Computed values

Mg5CdTeS2Se3 in Pmm2 was studied in PBEsol+D3(BJ), where its harmonic mean of the directional hole effective masses equals 0.368 mₑ and its Mg5CdS3Se3–Mg5CdTe3Se3 mixing energy (Pmm2 endmembers as reference) equals 21.84 meV atom⁻¹.
MgCdZn3Te5 in R3m, rhombohedral was studied in BLYP, where its harmonic mean of the directional hole effective masses equals 0.226 mₑ.
Cu2Hg2Sc2TeS5 in P1, triclinic was studied in HISS+SOC (remark: doubtful), where its harmonic mean of the directional hole effective masses equals 0.866 mₑ.
Within DFT-PBEsol, CsMg3ZnPAs2 in Pmm2, orthorhombic is found to have a harmonic mean of the directional hole effective masses of 0.404 mₑ.
Within revTPSS, B5Bi2As2Sb in R3m (remark: doubtful: the gap is so narrow that the bands may be inverted) is found to have a harmonic mean of the directional hole effective masses of 0.177 mₑ.
Cs2PbF6 in P-3m1, trigonal was studied in DFT (LDA), where its harmonic mean of the directional hole effective masses equals 5.000 mₑ, its shear modulus (VRH average) equals 14.95 GPa, its Hill Young's modulus EH equals 39.14 GPa, its elastic stiffness coefficient c11 equals 55.01 GPa and its elastic stiffness coefficient c12 equals 26.79 GPa.
Within DFT (LDA), SrSbO2Cl in Cmcm, orthorhombic is found to have a harmonic mean of the directional hole effective masses of 2.503 mₑ.
Within TASK, In3AlSbAs3 in Pmm2, orthorhombic is found to have a harmonic mean of the directional hole effective masses of 0.143 mₑ.
Ba2AlNbO6 in Fm-3m was studied in DFT (LDA) (remark: doubtful), where its harmonic mean of the directional hole effective masses equals 1.206 mₑ.
Within PBEsol+D3, Cs2Na3H5 in C2/m (remark: doubtful) is found to have a harmonic mean of the directional hole effective masses of 1.535 mₑ.
Within DFT-PBEsol, Sr2ZrPbO6 in Pm, monoclinic is found to have a harmonic mean of the directional hole effective masses of 2.432 mₑ, a shear modulus (VRH average) of 24.40 GPa, a Hill Young's modulus EH of 65.23 GPa, a νH of 0.336 and a polycrystalline longitudinal sound velocity of 4.438 km/s.
Ba2MgO2I2 in I4/mmm was studied in DFT-PBEsol, where its harmonic mean of the directional hole effective masses equals 0.698 mₑ, its shear modulus (VRH average) equals 18.76 GPa, its Hill Young's modulus EH equals 44.79 GPa, its elastic stiffness coefficient c11 equals 80.43 GPa and its elastic stiffness coefficient c12 equals 42.68 GPa.